Simulation summary

Compound	System	Method	Remark	Result
Si(111) with one H on each top Si atom	etch step H2O2(g) → H2O (near the surface, with no covalent bond to it) + O (on its neighbour Si and the site's own Si), with the surface's Si-Si (the named bond) parted (the first reaction of H2O2 near the Si-Si back bond of (*Si)2Si(OH)2; once the site has reacted with 1 H2O), simulation cell with a 1.15 nm² cross-section parallel to the surface	RPBE//r2SCAN+rVV10	r2SCAN+rVV10 missed its lab check on barriers; another bond may react more easily	intrinsic barrier from the adsorbed state 0.90 eV; energy of the transition state relative to the isolated reactants 0.71 eV; E_b,rev 5.27 eV
α-cristobalite SiO2(101) with 4.9 single silanols per nm²	reaction Hf-O-H* + SiCl4 → Hf-O-SiCl3* + HCl (next cycle's ligand exchange; following O-H* + HfCl4 → O-HfCl3* + HCl and then O-HfCl3* + H2O → O-HfCl2(OH)* + HCl and then O-HfCl2(OH)* + H2O → O-HfCl(OH)2* + HCl and then O-HfCl(OH)2* + H2O → O-Hf(OH)3* + HCl; the grafted Hf is bonded to one O and one OH of the surface), 1.63 nm² cell	ωB97M-V//r2SCAN+rVV10	r2SCAN+rVV10 missed its lab check on barriers	E_a from an intermediate 1.20 eV; apparent activation energy (TS relative to the separated reactants) -0.24 eV; ΔE‡_rev (referenced to an intermediate) 1.16 eV; overall activation energy, largest rise from any state to a later one, with desorption included 1.20 eV